HSE06 on r²SCAN geometries predicts that an O atom (bonded to 2 In and 2 Zn; 3.20 Å from the defect) at interstitial H (charge -1; as a hydroxyl; nearest metals Zn at 2.5 Å, In at 2.6 Å, Zn at 2.6 Å, In at 3.0 Å and Zn at 3.0 Å) in reduced-density amorphous InGaZnO4 (ρ = 4.75 g cm⁻³) (remark: such values missed their lab check; a learned potential made the glass; it may ionize in a larger cell; metals trap two of the electrons, and in HSE06 such forms are almost never as stable as charge +1) has a ¹⁷O quadrupole coupling constant (C_Q) of 3.04 MHz.